crystal; case; functional; remark; result
an isolated pair of neutral Cl and Ca atoms; lowest electronic state found, positive if the Ca end is positive; scalar-relativistic r²SCAN; -; "dipole moment at R = 0.15 Å -0.48 D; dipole moment at R = 0.2 Å -1.66 D; dipole moment at R = 0.25 Å 0.28 D; dipole moment at R = 0.3 Å 0.17 D; dipole moment at R = 0.35 Å -0.92 D; dipole moment at R = 0.4 Å 5.19 D"
MgCp2 adsorbed on bare rutile TiO2(110); coverage 0.87 per nm², intact; r²SCAN+rVV10; partly dissociated, with a bond stretched by over 18%; "slab deformation energy 1.66 eV; molecular deformation energy on adsorption 2.87 eV; interaction energy between the distorted adsorbate and distorted surface -6.30 eV; E_ads,nl (nonlocal dispersion part of the adsorption energy) -0.83 eV"